Calculated properties

Calculations on aqueous-phase Si–N bond breaking by HF in silicon nitride modeled by the Si(NHSiH3)2(NH2)-NHSiH3 cluster (3 additional explicit H₂O, etchant at 1 mol L⁻¹, associative reaction path) with ωB97M-V/SMD//B3LYP-D4 (remark: this method missed its lab check) yield an Eel(INT2, adduct) − Eel(separated reactants) of -50.0 kJ mol⁻¹ and an E_elec(TS3, H transfer) − ΣE_elec(isolated reactants) of -37.9 kJ mol⁻¹.